| Formula | Case | Method | Remark | Result |
|---|---|---|---|---|
| Ga2O3 with an amorphous structure | H atom (neighbours Ga at 1.56 Å (which has 3 O), Ga at 2.17 Å (5 O); nearest O at 2.47 and 2.60 Å) at an O vacancy holding one H (charge 0; as H on metal; the missing O was bonded to 4 Ga; nearest metals Ga at 1.7 Å, Ga at 2.2 Å, Ga at 2.2 Å, Ga at 2.3 Å and Ga at 3.4 Å) | r2SCAN | a learned potential made the glass; this form is never the stable one in HSE06 | site-projected s spin magnetisation (PAW sphere) 0.010 electrons |
| InGaZnO4 (amorphous, quench rate = 3 K/ps) | H atom (neighbours In at 1.77 Å (which has 3 O), Ga at 1.94 Å (4 O); nearest O at 2.30 and 2.65 Å) at an O vacancy with one H 2.5 Å away (charge 0; as H on metal; the missing O was bonded to 3 In; the metals nearest to the vacant site are In at 2.1 Å, In at 2.1 Å, In at 2.2 Å, Zn at 2.9 Å and Ga at 3.5 Å) | LAK on r²SCAN geometries | a learned potential made the glass; it may ionize in a larger cell; this form is never the stable one in HSE06 | site-projected s spin magnetisation (PAW sphere) 0.027 electrons |
| amorphous In-Ga-O with In:Ga = 1:5 | H atom (neighbours Ga at 1.51 Å (which has 3 O), In at 2.17 Å (6 O); nearest O at 2.13 and 2.40 Å) at an O vacancy with one H 3.3 Å away (charge 0; as H on metal; the missing O was bonded to 3 Ga; the metals nearest to the vacant site are Ga at 1.4 Å, Ga at 1.8 Å, Ga at 2.2 Å, Ga at 3.2 Å and Ga at 3.6 Å) | HSE06 on r²SCAN geometries | a learned potential made the glass; this form is never the stable one in HSE06 | site-projected s spin magnetisation (PAW sphere) 0.002 electrons |
| amorphous In-Ga oxide (In:Ga = 2:1) | In atom (neighbours O at 2.13, 2.13, 2.16, 2.16, 2.29 and 2.43 Å; nearest metal Ga at 3.02 Å; 3.85 Å from the defect) at an O vacancy (charge +1; the missing O was bonded to 2 In and 1 Ga; nearest metals In at 2.0 Å, Ga at 2.0 Å, In at 2.0 Å, In at 3.5 Å and In at 3.9 Å) | r2SCAN | a learned potential made the glass; the structure isn't a minimum in HSE06; it may ionize in a larger cell; this form is never the stable one in HSE06 | site-projected s spin magnetisation (PAW sphere) 0.004 electrons; n_p↑ − n_p↓ within the atomic PAW sphere 0.000 electrons; on-site d spin population (PAW sphere) 0.001 electrons |
| amorphous mixed oxide of indium, gallium and zinc in the atomic proportions 2:1:1 | H atom (neighbours Ga at 1.57 Å (which has 3 O), Ga at 1.99 Å (4 O); nearest O at 2.46 and 2.49 Å) at an O vacancy with one H 2.4 Å away (charge 0; as H on metal; the missing O was bonded to 1 In and 2 Ga; the metals nearest to the vacant site are In at 1.8 Å, In at 2.4 Å, Ga at 2.6 Å, Zn at 3.0 Å and Ga at 3.5 Å) | LAK on r²SCAN geometries | a learned potential made the glass; this form is never the stable one in HSE06 | site-projected s spin magnetisation (PAW sphere) 0.011 electrons |
| amorphous In-Ga-Zn oxide (In:Ga:Zn = 1:1:2) | H atom (neighbours Ga at 1.66 Å (which has 4 O), In at 2.17 Å (4 O); nearest O at 2.38 and 2.51 Å) at an O vacancy with one H 2.2 Å away (charge 0; as H on metal; the missing O was bonded to 2 Ga and 1 Zn; the metals nearest to the vacant site are Ga at 1.9 Å, Zn at 2.5 Å, Ga at 2.7 Å, Zn at 3.1 Å and Zn at 3.2 Å) | LAK on r²SCAN geometries | a learned potential made the glass; this form is never the stable one in HSE06 | site-projected s spin magnetisation (PAW sphere) 0.005 electrons |
| amorphous Ga-Zn oxide (Ga:Zn = 1:1) | H atom (neighbours Ga at 1.56 Å (which has 3 O); nearest O at 2.40 and 2.72 Å) at an O vacancy with one H 3.2 Å away (charge 0; as H on metal; the missing O was bonded to 2 Ga and 1 Zn; the metals nearest to the vacant site are Ga at 1.6 Å, Zn at 1.7 Å, Zn at 2.6 Å, Ga at 3.1 Å and Ga at 3.2 Å) | LAK on r²SCAN geometries | a learned potential made the glass; this form is never the stable one in HSE06 | site-projected s spin magnetisation (PAW sphere) 0.014 electrons |
| amorphous mixed oxide of indium, gallium and zinc in the atomic proportions 2:3:1 | Ga atom (neighbours O at 1.81, 1.85 and 1.85 Å; nearest metal In at 2.97 Å; 1.63 Å from the defect) at an O vacancy with one H 2.3 Å away (charge 0; as H on metal; the missing O was bonded to 2 In and 1 Ga; the metals nearest to the vacant site are Ga at 1.6 Å, In at 1.9 Å, In at 3.3 Å, In at 3.4 Å and Ga at 3.6 Å) | HSE06 on r²SCAN geometries | a learned potential made the glass; this form is never the stable one in HSE06 | site-projected s spin magnetisation (PAW sphere) 0.051 electrons; n_p↑ − n_p↓ within the atomic PAW sphere 0.080 electrons; on-site d spin population (PAW sphere) 0.018 electrons |
| amorphous mixed oxide of indium, gallium and zinc in the atomic proportions 3:2:1 | In atom (neighbours O at 2.08, 2.09, 2.14 and 2.15 Å; nearest metal Ga at 3.04 Å; 1.94 Å from the defect) at an O vacancy with one H 3.3 Å away (charge 0; as H on metal; the missing O was bonded to 1 Ga and 3 Zn; the metals nearest to the vacant site are Ga at 1.7 Å, In at 1.9 Å, Zn at 2.2 Å, Ga at 3.3 Å and In at 3.8 Å) | LAK on r²SCAN geometries | a learned potential made the glass; this form is never the stable one in HSE06 | site-projected s spin magnetisation (PAW sphere) 0.052 electrons; n_p↑ − n_p↓ within the atomic PAW sphere 0.056 electrons; on-site d spin population (PAW sphere) 0.011 electrons |
| amorphous In-Ga-O with In:Ga = 1:1 | H atom (neighbours Ga at 1.60 Å (which has 3 O); nearest O at 2.67 and 2.68 Å) at an O vacancy holding one H (charge 0; as H on metal; the missing O was bonded to 1 In and 2 Ga; nearest metals Ga at 2.0 Å, Ga at 2.3 Å, In at 2.4 Å, In at 2.7 Å and In at 3.5 Å) | HSE06 on r²SCAN geometries | a learned potential made the glass; this form is never the stable one in HSE06 | site-projected s spin magnetisation (PAW sphere) 0.012 electrons |
| amorphous In-Zn-O with In:Zn = 5:1 | In atom (neighbours O at 2.10, 2.12, 2.16, 2.18 and 2.22 Å; nearest metal In at 3.07 Å; 2.37 Å from the defect) at an O vacancy with one H 3.6 Å away (charge 0; as H on metal; the missing O was bonded to 4 In; the metals nearest to the vacant site are In at 2.0 Å, In at 2.2 Å, In at 2.4 Å, In at 2.5 Å and In at 3.5 Å) | r2SCAN | a learned potential made the glass; it may ionize in a larger cell; this form is never the stable one in HSE06 | site-projected s spin magnetisation (PAW sphere) 0.005 electrons; n_p↑ − n_p↓ within the atomic PAW sphere 0.001 electrons; on-site d spin population (PAW sphere) 0.001 electrons |
| amorphous Ga-Zn-O with Ga:Zn = 1:2 | Zn atom (neighbours O at 1.93, 1.98 and 2.02 Å; H at 1.69 Å; nearest metal Zn at 2.86 Å; 1.69 Å from the defect) at an O vacancy holding one H (charge 0; as H on metal; the missing O was bonded to 1 Ga and 2 Zn; nearest metals Zn at 1.2 Å, Ga at 1.7 Å, Zn at 2.5 Å, Zn at 3.3 Å and Ga at 3.4 Å) | r2SCAN | a learned potential made the glass; it may ionize in a larger cell; this form is never the stable one in HSE06 | site-projected s spin magnetisation (PAW sphere) 0.017 electrons; n_p↑ − n_p↓ within the atomic PAW sphere 0.028 electrons; on-site d spin population (PAW sphere) 0.014 electrons |
| amorphous Ga-Zn oxide (Ga:Zn = 1:5) | Zn atom (neighbours O at 2.00, 2.00, 2.03 and 2.08 Å; nearest metal Zn at 2.91 Å; 3.36 Å from the defect) at an O vacancy holding one H (charge 0; as H on metal; the missing O was bonded to 2 Ga and 1 Zn; nearest metals Ga at 1.7 Å, Zn at 2.0 Å, Ga at 2.9 Å, Zn at 3.0 Å and Zn at 3.3 Å) | LAK on r²SCAN geometries | a learned potential made the glass; it may ionize in a larger cell; this form is never the stable one in HSE06 | site-projected s spin magnetisation (PAW sphere) 0.008 electrons; n_p↑ − n_p↓ within the atomic PAW sphere 0.007 electrons; on-site d spin population (PAW sphere) 0.012 electrons |
| amorphous Ga-Zn-O with Ga:Zn = 5:1 | Ga atom (neighbours O at 1.81, 1.87, 1.90 and 1.97 Å; H at 1.78 Å; nearest metal Ga at 2.66 Å; 1.78 Å from the defect) at an O vacancy holding one H (charge 0; as H on metal; the missing O was bonded to 3 Ga; nearest metals Ga at 1.6 Å, Ga at 1.7 Å, Ga at 2.3 Å, Ga at 3.3 Å and Ga at 3.4 Å) | HSE06 on r²SCAN geometries | a learned potential made the glass; this form is never the stable one in HSE06 | site-projected s spin magnetisation (PAW sphere) 0.014 electrons; n_p↑ − n_p↓ within the atomic PAW sphere 0.028 electrons; on-site d spin population (PAW sphere) 0.016 electrons |
| amorphous mixed oxide of indium, gallium and zinc in the atomic proportions 4:1:1 | O atom (neighbours In at 2.11 Å (which has 5 O), In at 2.15 Å (5 O), In at 2.19 Å (6 O); 2.65 Å from the defect) at an O vacancy with one H 2.0 Å away (charge 0; as H on metal; the missing O was bonded to 3 In and 1 Zn; the metals nearest to the vacant site are In at 1.9 Å, Ga at 1.9 Å, In at 2.5 Å, In at 3.0 Å and Zn at 3.0 Å) | r2SCAN | a learned potential made the glass; the structure isn't a minimum in HSE06; it may ionize in a larger cell; this form is never the stable one in HSE06 | site-projected s spin magnetisation (PAW sphere) 0.004 electrons; n_p↑ − n_p↓ within the atomic PAW sphere 0.071 electrons |
| amorphous mixed oxide of indium, gallium and zinc in the atomic proportions 2:1:3 | In atom (neighbours O at 2.11, 2.20, 2.20, 2.26, 2.31 and 2.34 Å; nearest metal Zn at 3.20 Å; 4.17 Å from the defect) at an O vacancy with one H 2.9 Å away (charge 0; as H on metal; the missing O was bonded to 3 In; the metals nearest to the vacant site are In at 2.1 Å, In at 2.5 Å, In at 2.6 Å, Ga at 2.7 Å and Ga at 3.1 Å) | LAK on r²SCAN geometries | a learned potential made the glass; the structure isn't a minimum in HSE06; it may ionize in a larger cell; this form is never the stable one in HSE06 | site-projected s spin magnetisation (PAW sphere) 0.005 electrons; n_p↑ − n_p↓ within the atomic PAW sphere 0.002 electrons; on-site d spin population (PAW sphere) 0.000 electrons |
| amorphous In-Ga-O with In:Ga = 1:2 | In atom (neighbours O at 2.09, 2.15, 2.17, 2.18, 2.20 and 2.30 Å; nearest metal In at 3.04 Å; 4.76 Å from the defect) at an O vacancy (charge +1; the missing O was bonded to 3 Ga; nearest metals Ga at 1.6 Å, Ga at 1.8 Å, Ga at 2.1 Å, In at 3.1 Å and Ga at 3.6 Å) | HSE06 on r²SCAN geometries | a learned potential made the glass; it may ionize in a larger cell; this form is never the stable one in HSE06 | site-projected s spin magnetisation (PAW sphere) 0.003 electrons; n_p↑ − n_p↓ within the atomic PAW sphere 0.001 electrons; on-site d spin population (PAW sphere) 0.001 electrons |
| amorphous In-Ga-Zn oxide (In:Ga:Zn = 3:1:1) | O atom (neighbours Ga at 1.90 Å (which has 5 O), Ga at 1.90 Å (4 O), In at 2.09 Å (4 O); 4.33 Å from the defect) at an O vacancy holding one H (charge 0; as H on metal; the missing O was bonded to 1 In and 3 Zn; nearest metals Zn at 2.0 Å, Zn at 2.0 Å, In at 2.2 Å, Zn at 2.8 Å and In at 3.0 Å) | r2SCAN | a learned potential made the glass; it may ionize in a larger cell; this form is never the stable one in HSE06 | site-projected s spin magnetisation (PAW sphere) 0.008 electrons; n_p↑ − n_p↓ within the atomic PAW sphere 0.037 electrons |
| amorphous In-Zn-O with In:Zn = 1:3 | Zn atom (neighbours O at 1.93, 1.94 and 2.00 Å; H at 1.61 Å; nearest metal Zn at 2.51 Å; 1.61 Å from the defect) at an O vacancy holding one H (charge 0; as H on metal; the missing O was bonded to 1 In and 3 Zn; nearest metals Zn at 1.6 Å, In at 2.1 Å, Zn at 2.1 Å, Zn at 2.1 Å and Zn at 3.1 Å) | LAK on r²SCAN geometries | a learned potential made the glass; it may ionize in a larger cell; this form is never the stable one in HSE06 | site-projected s spin magnetisation (PAW sphere) 0.004 electrons; n_p↑ − n_p↓ within the atomic PAW sphere 0.007 electrons; on-site d spin population (PAW sphere) 0.010 electrons |
| amorphous Ga-Zn oxide (Ga:Zn = 2:1) | O atom (neighbours Ga at 1.87 Å (which has 4 O), Zn at 2.02 Å (3 O), Zn at 2.10 Å (4 O), Ga at 2.31 Å (4 O); 2.75 Å from the defect) at an O vacancy holding one H (charge 0; as H on metal; the missing O was bonded to 2 Ga and 1 Zn; nearest metals Zn at 1.7 Å, Ga at 1.8 Å, Ga at 2.2 Å, Zn at 3.8 Å and Zn at 3.8 Å) | r2SCAN | a learned potential made the glass; the structure isn't a minimum in HSE06; it may ionize in a larger cell; this form is never the stable one in HSE06 | site-projected s spin magnetisation (PAW sphere) 0.012 electrons; n_p↑ − n_p↓ within the atomic PAW sphere 0.040 electrons |
| amorphous mixed oxide of indium, gallium and zinc in the atomic proportions 1:3:6 | H atom (neighbours Zn at 1.73 Å (which has 4 O), In at 2.03 Å (5 O); nearest O at 2.66 and 2.68 Å) at an O vacancy holding one H (charge 0; as H on metal; the missing O was bonded to 3 In and 1 Zn; nearest metals Zn at 2.3 Å, In at 2.3 Å, In at 2.3 Å, In at 2.6 Å and In at 3.0 Å) | r2SCAN | a learned potential made the glass; it may ionize in a larger cell; this form is never the stable one in HSE06 | site-projected s spin magnetisation (PAW sphere) 0.017 electrons |